DFT results

At the r²SCAN level, N on O's site next to Si on Al's site in rhombohedral LaAlO3 (space group R-3c) (charge 0) (remark: such values missed their lab check, which had only other elements) shows a lanthanum 3d initial-state core-level shift (CLS) in binding energy with respect to the pristine crystal, for the one atom with the lower value among 2 inequivalent types 2.8 Å from the center of the defect of -0.29 eV, a lanthanum 3d initial-state chemical shift in binding energy, referenced to the perfect lattice and averaged over the 2 atoms in the higher-valued of 2 distinct sets lying 2.8 Å from the centre of the defect of -0.18 eV, an initial-state Al 2p BE shift vs. pristine bulk (one atom, 2.8 Å from defect center) of -0.15 eV and an initial-state La 3d BE shift vs. pristine bulk (one atom, 2.9 Å from defect center) of -0.10 eV.